Formula & Symmetry & Case & Method & Remark & Result \\
\hline
G-phase Ti6Ni7Al16 & - & neutral antisite nickel on the titanium sublattice, 29-atom supercell & DFT (r2SCAN) & - & DOS within ~0.4 eV of EF 0.467 states/eV per atom \\
Sn2Si3C2Ge3 & I-4m2 & (100) surface, 5.6 Å film & hybrid DFT (HSE06) & doubtful: it includes the strain energy of another functional's geometry & E_surf 1.18 J m-2 \\
VNbO4 & I41/a, no. 88 & - & PBEsol+DMFT & - & long-time d-shell moment in the paramagnet (maximum over sites) 1.940 μ_B; largest equal-time local magnetic moment of any d shell 2.147 μ_B \\
Mg3RuRh2Sn3(10-10) & P-62m, no. 189 & 19.5 Å slab & hybrid DFT (HSE06) & - & theoretical band-gap energy 0.00 eV \\
AlGeO3(11-20) & P-31m, no. 162 & 9.7 Å slab & hybrid DFT (HSE06) & - & electron affinity (EA) 4.61 eV \\
TaNbRu5Co & P4/mmm, no. 123 & platinum atom occupying a cobalt lattice site, 1 in every 4 substituted & HISS & - & DOS within ~0.4 eV of EF 0.759 states/eV per atom \\
FeSb2 (iron diantimonide) & Pnnm, no. 58 & (010) surface plane, 16.1 Å slab & DFT (PBEsol) & doubtful & E_surf 1.28 J m-2 \\
Ru3RhCo3(11-20) & R3m, no. 160 & 5.2 Å slab & vdW-DF2 & - & total magnetic moment per atom 0.66 μB per atom \\
ZnBi2MnO6 & R3 & neutral O interstitial, 30-atom cell & DFT (r2SCAN) & - & total magnetization of the cell 9 μ_B; maximum site-projected spin moment 2.583 μ_B \\
ZrTiSe4 & P2/m, no. 10 & sodium atom occupying a titanium lattice site, 25% Na substitution & rev-vdW-DF2 & - & DOS within ~0.4 eV of EF 0.425 states/eV per atom \\
V12AlGaN2 & R-3, no. 148 & - & SevenNet-0 (machine-learned potential) & - & ΔH_mix relative to V6GaN (R-3) and V6AlN (R-3) -1.924 meV per atom \\
La4Bi2AsN2(010) & C2/m, no. 12 & 6.2 Å slab & r2SCAN+SOC & - & vacuum work function 2.63 eV \\
Hf2NbTe2 & I4/mmm & sheet, 1 layer & r2SCAN+D3(BJ) & - & nearest-neighbor distance averaged over all atoms 2.942 Å; thickness d from the bottommost to the topmost atom 5.951 Å; unit cell dimension a 3.640 Å \\
Hf3Ti2Sb3 & P63/mcm, no. 193 & neutral antisite antimony on the titanium sublattice, 32-atom supercell & DFT (r2SCAN) & - & mean outward displacement of first-shell atoms from the defect site 0.097 Å; largest displacement of a host atom 0.167 Å \\
TiTaWAl(110) & P4mm, no. 99 & 9.2 Å slab & DFT (r2SCAN) & - & DOS within ~0.2 eV of EF 0.699 states/eV per atom \\
Ta3Nb2C5 & Immm & neutral Ta vacancy (site 1 of 2), 50-atom cell & DFT (PBEsol) & - & DOS within ~0.4 eV of EF 0.303 states/eV per atom \\